Computed values

| compound | case | functional | remark | lowest principal value of the elastic dipole tensor for q = +1, E_F = E_VBM (positive = expansive) [eV] | middle eigenvalue of the elastic dipole tensor, charge state +1, E_F at the valence band maximum (positive for lattice expansion) [eV] | largest elastic dipole eigenvalue at charge +1, Fermi energy at the valence-band maximum (positive if the lattice expands) [eV] |
|---|---|---|---|---|---|---|
| 4H-carborundum | complex of C on the Si site and a vanadium-on-Si substitution, ground-state configuration in each charge state | DD-r2SCAN | not checked against measurements | -14.0 | -10.6 | -10.0 |